{"formula": "La2GeCN4F2", "sg": "#12", "xc": "vdW-DF-C09", "volume [Å³ per atom]": 14.3}
{"formula": "Zn3SSe2", "sg": "#9", "xc": "PET-OMAD-S (machine-learned potential)", "energy of formation [eV per atom]": -0.72}
{"formula": "Mg2SnPbS2Se2", "sg": "#8", "xc": "PBEsol", "remark": "doubtful", "mean electron mass [electron masses]": 0.33}
{"formula": "In2SSe2", "sg": "#44", "xc": "PET-MAD-S 1.6+D3(BJ) (machine-learned potential)", "bulk modulus [GPa]": 27}
{"formula": "BaCaAgAuBi2", "sg": "C2/m", "xc": "r2SCAN", "density of states within about 0.4 eV of the Fermi level [states/eV per atom]": 0.076}
{"formula": "ZnAc2O4", "sg": "#139", "xc": "r2SCAN", "volume [Å³ per atom]": 14.9}
{"formula": "Pb4MgS3Se2", "sg": "#107", "xc": "r2SCAN", "remark": "without LO-TO splitting", "top optical phonon [cm⁻¹]": 286}
{"formula": "AuGaSnS4", "sg": "#82", "xc": "r2SCAN", "mean electron mass [electron masses]": 0.19}